DFT results

PBEsol gives the (110) surface of Zr2TiCu (P4/mmm) (10.8 Å film) (remark: doubtful) a density of states within about 0.2 eV of the Fermi level of 1.308 states/eV per atom.

LDA predicts that the (110) surface plane of magnesium cobalt arsenide MgCoAs (Pnma, no. 62) (10.1 Å film) has a density of states within about 0.2 eV of the Fermi level of 0.706 states/eV per atom, a spin polarisation near the Fermi level of -16.78 % and a largest spin moment on one atom of 0.991 μB.